Q: What does r²SCAN on HSE06 geometries give for Hf on Al's site in wurtzite AlN (P63mc) (charge -1, spin 1, about Cs symmetry, nucleus: Al with 4 N at 1.90 to 1.94 Å, 2.9 Å from the atom with the most spin, mean of 2 alike) (remark: the ground state is unsure)?
A: The quadrupole coupling constant C$_{Q}$(²⁷Al) is -3.42 MHz and the site spin magnetisation (Voronoi-cell integration) is 0.153 electrons.

Q: What does r²SCAN on HSE06 geometries give for Ga on Al's site next to Ga on Al's site in alpha-Al2O3 (R-3c) (charge +1, spin 1/2, about C1 symmetry, nucleus: Al with 6 O at 1.82 to 1.99 Å, 1.86 Å from the atom with the most spin)?
A: The quadrupole coupling constant C$_{Q}$(²⁷Al) is -2.83 MHz and the site spin magnetisation (Voronoi-cell integration) is -0.007 electrons.